DFT results

Compound  Symmetry  Functional  Remark  Formation energy [eV/atom]
Pd$_{7}$Pb  No. 225  PET-OMat-S (machine-learned potential)  -  -0.15
Mn$_{5}$Fe  No. 8  r2SCAN  doubtful: a missing or small moment may come from starting with too little spin, or none  0.51
InAl$_{5}$As$_{3}$Sb$_{3}$  No. 156  HSE06  -  -0.38
Cu$_{2}$SnSiP$_{4}$  No. 40  PBEsol  -  -0.07